First-principles data

1. lanthanum yttrium indium oxide (La$_3$YIn$_4$O$_{12}$) (Pm): HSE06 mean electron effective mass 0.41 m_e
2. sodium tantalum selenide (Na$_3$TaSe$_4$) (I-42m): TASK (remark: doubtful) mean electron effective mass 1.92 m_e
3. Ge2Bi2Te3Se3 (Cm): SCAN+rVV10 (remark: doubtful: the gap is so narrow that the bands may be inverted) mean electron effective mass 0.12 m_e
4. mercury hafnium titanium nitride (Hg$_3$HfTi$_2$N$_6$) (C2/m): mBEEF (remark: doubtful) mean electron effective mass 0.40 m_e